According to r2SCAN, Ca4PBr5 (010) (C2/m, no. 12) (film 8.3 angstroms in thickness) has a surface energy per unit area of 0.5 J/m2. According to WC, the (010) surface of Sr2Ga2Al (C2/m) (9.2 Å film) (remark: doubtful: it includes the strain energy of another functional's geometry) has a surface energy per unit area of 0.9 J/m2. At the AM05 level, MgCo2B2 (100) (I4/mmm, no. 139) (film 6.9 angstroms in thickness) (remark: doubtful: it includes the strain energy of another functional's geometry) shows a surface energy per unit area of 2.9 J/m2. According to r2SCAN+rVV10, AgCrTe2 (10-10) (R-3m, no. 166) (film 5.7 angstroms in thickness) (remark: doubtful: it includes the strain energy of another functional's geometry) has a surface energy per unit area of 0.6 J/m2. According to MACE-MPA-0 (machine-learned potential), MnFe3Ni2 (001) (C2/m, no. 12) (film 15.6 angstroms in thickness) has a surface energy per unit area of 2.6 J/m2. At the LDA level, CuSnBiTe3 (010) (P21/m, no. 11) (film 8.5 angstroms in thickness) (remark: doubtful: it includes the strain energy of another functional's geometry) shows a surface energy per unit area of 0.3 J/m2. At the WC level, MnAu2Ga (110) (Fm-3m, no. 225) (film 8.9 angstroms in thickness) (remark: doubtful: it includes the strain energy of another functional's geometry) shows a surface energy per unit area of 1.2 J/m2. According to HSEsol, Sc3BiTe2 (110) (I4/mmm, no. 139) (film 11.7 angstroms in thickness) (remark: doubtful: it includes the strain energy of another functional's geometry) has a surface energy per unit area of 0.4 J/m2. At the PBEsol level, HfNb4N5 (100) (I4/m, no. 87) (film 10.5 angstroms in thickness) shows a surface energy per unit area of 2.0 J/m2. According to PET-MAD-S 1.6 (machine-learned potential), the (110) surface of SnGe2Se2Te (Cmc21) (5.7 Å film) has a surface energy per unit area of 0.1 J/m2. According to HSE06, MgZr6Bi2 (10-10) (P-62m, no. 189) (film 6.7 angstroms in thickness) (remark: doubtful: it includes the strain energy of another functional's geometry) has a surface energy per unit area of 1.5 J/m2. According to HSEsol, the (010) surface of AgCuAu2Sn2 (Cmme) (13.3 Å film) (remark: doubtful: it includes the strain energy of another functional's geometry) has a surface energy per unit area of 0.9 J/m2.